Computed values

With r2SCAN, we obtain for Ba2TeSe (space group P4/mmm) a volume per atom of 35.0 Å³ per atom. Calculations on a (010)-oriented ordered Ga₀.₅Al₀.₅N surface (space group No. 8) (slab thickness = 6.3 Å) with rev-vdW-DF2 (remark: doubtful: it includes the strain energy of another functional's geometry) yield an E_surf of 2.22 J m⁻². With PBEsol, we obtain for neutral V_Au in Y₂Ir₃AuSi₄ (space group No. 21) (40-atom supercell, referenced to the pure elements) a formation energy of 0.83 eV. With HSE06, we obtain for a (112̄0)-oriented ordered Mg₀.₂Cd₀.₈Te surface (space group No. 160) (slab thickness = 9.2 Å) a CBM depth below vacuum of 3.52 eV. Calculations on a (100)-oriented BaPdP surface (space group No. 109) (slab thickness = 6.6 Å) with TM yield a work function φ of 3.23 eV. With BLYP, we obtain for neutral V_H in K₃H₂F (space group No. 139) (calculated in a cell of 30 atoms) a total spin moment per cell of 1.001 μ_B and a largest single-site spin moment (m_max) of 0.018 μ_B. Calculations on a 2D slab of CuClI (space group No. 12) (1-layer-thick film) with r2SCAN+D3(BJ) yield a cleaving energy of 0.28 J m⁻². Calculations on Te_Br in a sheet of CaOBr (substitution level 1/8) with HISS (remark: doubtful) yield an ionization potential (IP) of 6.97 eV. Calculations on a neutral Mg vacancy in Li2MgIrO4 (space group P2/m) (32-atom cell, from the pure elements) with r2SCAN yield a formation energy of 5.44 eV. Calculations on Ti₅CrN₆ (space group No. 12) with PBEsol+DMFT (remark: not the ground state) yield a highest long-lived on-site d-electron moment in the paramagnetic (PM) phase of 1.106 μ_B, a largest instantaneous d-electron local moment of 2.033 μ_B and a quasi-particle mass in units of the bare band mass of 1.616. With optPBE-vdW, we obtain for a (112̄0)-oriented Au₅CuSn₆ surface (space group No. 162) (slab thickness = 11.2 Å) (remark: doubtful: it includes the strain energy of another functional's geometry) an E_surf of 0.71 J m⁻². Calculations on MoAl₂Cu₃ (space group No. 5) with LDA yield a near-Fermi-level density of states (DOS, window half-width ≈ 0.4 eV) of 0.620 states/eV per atom. With PBEsol, we obtain for MgIr₄ (space group No. 87) a C33 of 451.2 GPa, a C44 of 194.4 GPa, a Voigt-Reuss-Hill Poisson ratio ν_VRH of 0.259, a longitudinal wave velocity of the polycrystalline aggregate of 5.131 km s⁻¹, a vt (polycrystal) of 2.928 km s⁻¹ and a Debye temperature from elastic wave velocities of 399.5 K. With PBEsol, we obtain for neutral V_Ag (site 3 of 3) in Ag₃Al₅ (space group No. 99) (aluminum-rich, 32 atoms/cell) a formation energy of 0.64 eV. Calculations on a (112̄0)-oriented MgY₂GeO₆ surface (space group No. 148) (slab thickness = 5.4 Å) with HISS yield a calculated minimum direct band gap of 5.629 eV. Calculations on In₃NSb₂ (space group No. 119) with r2SCAN yield a lattice constant a of 4.271 angstrom, a c-axis lattice parameter of 17.96 angstrom, a crystallographic density Dx of 6.102 g cm⁻³, a nearest-neighbor distance averaged over all atoms of 2.550 angstrom and a separation of the closest pair of atoms of 2.333 angstrom. Calculations on Y₄P₃Se (space group No. 139) with r2SCAN-L yield a near-Fermi-level density of states (DOS, window half-width ≈ 0.4 eV) of 0.232 states/eV per atom. Calculations on a (100)-oriented TaAsO₅ surface (space group No. 85) (slab thickness = 16.6 Å) with r2SCAN yield a calculated E_gap of 3.06 eV. With SG4, we obtain for a (110)-oriented V₃Mo₂Rh surface (space group No. 123) (slab thickness = 6.4 Å) a work function φ of 4.65 eV. Calculations on neutral Te_S (site 2 of 2) in Hf₃S₂Se₃Te (space group No. 8) (27-atom supercell, referenced to the pure elements) with MACE-MPA-0+D3(BJ) (machine-learned potential) yield a formation energy of 1.37 eV. With HISS, we obtain for KScTi₂O₆ (space group No. 15) a calculated E_gap of 5.86 eV. Calculations on V₂Ni₁₃ (space group No. 2) with PET-OMat-S (machine-learned potential) yield a ΔHf of -0.12 eV per atom. With r2SCAN+SOC, we obtain for neutral V_Pd in BaPd₄BiP₂ (space group No. 123) (calculated in a cell of 32 atoms) a near-Fermi-level density of states (DOS, window half-width ≈ 0.4 eV) of 0.545 states/eV per atom. With HSEsol, we obtain for a neutral Ni interstitial in La2Ni4AgP3 (space group P-4m2) (30-atom cell) a near-Fermi-level density of states (DOS, window half-width ≈ 0.4 eV) of 0.346 states/eV per atom.